Computed values

Y2Pt3PdGa2 (P3m1) by N12 -> V/N 18.3 Å3/atom
Sn6H12N3OP (R3m) by r2SCAN+rVV10 -> V/N 16.3 Å3/atom
F4K2O2Te (I4/m, no. 87) by SevenNet-l3i5 (machine-learned potential) -> V/N 18.5 Å3/atom
ScTaS4 (scandium tantalum sulfide) (P2/m, no. 10), +1.6% biaxial strain in the (100) plane by r2SCAN+D3(BJ) -> V/N 21.6 Å3/atom